Simulation summary

| formula | symmetry | case | theory | result |
|---|---|---|---|---|
| CeAgPb | P63mc | (10-10) surface, 4.2 Å film | DFT-PBEsol | mean distance to the nearest neighbour 2.952 Å; distance between the film's outermost nuclei 2.837 Å; shortest distance between two atoms 2.825 Å |
| Bi2ZnO6 | P-31m | (11-20) facet, 8.2 Å film | DFT-HSE06 | mean distance to the nearest neighbour 2.008 Å; distance between the film's outermost nuclei 7.696 Å; shortest distance between two atoms 1.897 Å |
| RuLaGe | P4/nmm | (100) facet, 12.9 Å film | DFT-r2SCAN | mean distance to the nearest neighbour 2.616 Å; distance between the film's outermost nuclei 11.48 Å; shortest distance between two atoms 2.466 Å |
| CuMgSb | P6_3mc | (10-10) facet, 7.5 Å film | DFT-r2SCAN | mean distance to the nearest neighbour 2.575 Å; distance between the film's outermost nuclei 6.441 Å; shortest distance between two atoms 2.468 Å |
| AlGaNP | Pmc2_1 | (110) facet, 15.2 Å film | DFT-HSE06 | mean distance to the nearest neighbour 1.998 Å; distance between the film's outermost nuclei 13.99 Å; shortest distance between two atoms 1.765 Å |
| PtBa | P6_3/mmc | (11-20) facet, 5.0 Å film | DFT-r2SCAN | mean distance to the nearest neighbour 2.898 Å; distance between the film's outermost nuclei 3.292 Å; shortest distance between two atoms 2.731 Å |
| Zr4FeAg | - | (110) film, about 9 Å thick, with Hf for the outermost Zr | DFT-PBEsol | mean distance to the nearest neighbour 2.620 Å; height between the outermost atoms 8.269 Å; distance from a replaced site to the nearest atom of the rest of the film 2.384 Å |
| Ru6Nb2B | Fm-3m | (111) facet, 18.2 Å film | DFT-r2SCAN | mean distance to the nearest neighbour 2.191 Å; distance between the film's outermost nuclei 15.90 Å; shortest distance between two atoms 2.019 Å |
| NiPdCo4 | P3m1 | (11-20) facet, 6.3 Å film | DFT-PBEsol | mean distance to the nearest neighbour 2.389 Å; distance between the film's outermost nuclei 5.566 Å; shortest distance between two atoms 2.337 Å |
| Cu4Ni5Co | P4/mmm | (110) facet, 7.0 Å film | DFT-r2SCAN | mean distance to the nearest neighbour 2.423 Å; distance between the film's outermost nuclei 5.278 Å; shortest distance between two atoms 2.391 Å |
| Ni2TiSi6 | P-3m1 | (10-10) facet, 12.8 Å film | DFT-r2SCAN | mean distance to the nearest neighbour 2.314 Å; distance between the film's outermost nuclei 11.72 Å; shortest distance between two atoms 2.199 Å |
| LaCa | P4/nmm | (110) facet, 7.9 Å film | DFT-r2SCAN | mean distance to the nearest neighbour 3.641 Å; distance between the film's outermost nuclei 5.529 Å; shortest distance between two atoms 3.444 Å |